DFT results

Compound; Case; Method; Remark; Isotropic ¹¹⁵In HFCC [MHz]; ¹¹⁵In HFCC (smallest-magnitude principal component) [MHz]; Second-strongest principal hyperfine coupling to the indium-115 nucleus [MHz]; Largest-magnitude eigenvalue of the In-115 hyperfine matrix [MHz]
amorphous InGaZnO4 of low density (4.75 g/cm³); "In atom (neighbours O at 2.09, 2.13, 2.20, 2.25, 2.30 and 2.44 Å; nearest metal Zn at 2.88 Å; 3.87 Å from the defect) at an O vacancy (charge +1; the missing O was bonded to 1 In and 3 Zn; nearest metals In at 2.1 Å, Zn at 2.1 Å, Zn at 2.4 Å, Zn at 3.0 Å and Zn at 3.1 Å)"; HSE06 on r²SCAN geometries; "not checked against measurements; a learned potential made the glass; it may ionize in a larger cell; this method's Ga and In couplings were 30 to 70% too small in two measured radicals; the isotropic part lacks core polarization; this form is never the stable one in HSE06"; 137; 136; 137; 138